Simulation summary

Within HSE06 ΔSCF on r2SCAN+rVV10 geometries, an N atom (in C9H22N3, which has no bond to the surface; bonded to 3 C) of reacted N,N'-diisopropyl-N'',N''-dimethylguanidine (turned into C9H22N3 (with H from the slab, with no bond to the surface)) on α-cristobalite SiO$_{2}$ (101) with silanol number α$_{OH}$ = 4.9 nm⁻² (single silanols) (at a coverage of 0.61/nm²) (remark: not checked against measurements; other products may be lower) is found to have a core-level N 1s binding-energy shift (relative to N bonded to 3 C in gaseous Hguan) of 1.37 eV.
Within PBEsol ΔSCF on r2SCAN geometries, the point defect $\mathrm{Vac_{N}}$ in beta-Si$_{3}$N$_{4}$ (charge -3, on the N site with 3 Si at 1.73 to 1.74 Å, atom: N with 3 Si at 1.67 to 1.87 Å, 3.0 Å from the defect) (remark: such values missed their lab check) is found to have a N 1s core-level shift relative to the same site in the perfect crystal of -2.43 eV and a ΔE$_{B}$(N 1s) relative to the perfect-crystal N site average of -2.33 eV.